Simulation summary

bare RuAl(110), surface Ru atom (bonded to 6 Al and 4 Ru; level with the surface's top heavy atom; one of 8 alike) | RPBE ΔSCF on r2SCAN+rVV10 geometries (remark: its lab check passed, but had no case like this) | binding energy offset of the ruthenium 3d5/2 photoemission peak from the substrate's own peak -0.14 eV